Simulation summary

Formula & Space group & Method & Result \\
\hline
bismuth indium selenide (BiInSe$_{2}$) & R3m, no. 160 & r²SCAN shifted to the HSE06 gap + spin-orbit coupling & ordinary refractive index at 589 nm 4.00; RI at 589 nm (along c) 3.77 \\
Y-Co-Au compound Y$_{6}$Co$_{2}$Au & Immm, no. 71 & r2SCAN meta-GGA & worst-axis resistivity scaling figure of merit ρ$_{0}$ × λ 46.2 ×10⁻¹⁶ Ω m²; current spin polarisation P 16 % \\
Ho-Au compound HoAu$_{3}$ & Pmmn, no. 59 & r2SCAN meta-GGA & Ho 5d orbital occupancy per atom 2.3; DOS-weighted average of E − E$_{F}$ over occupied Ho 5d states -3.28 eV; Au 5d orbital occupancy per atom 9.6; DOS-weighted average of E − E$_{F}$ over occupied Au 5d states -4.67 eV \\
HgMn(SeO4)2 & C2/m & r²SCAN + spin-orbit coupling & MAE density 0.048 MJ/m³; magnetic anisotropy energy (MAE) 0.053 meV per magnetic atom \\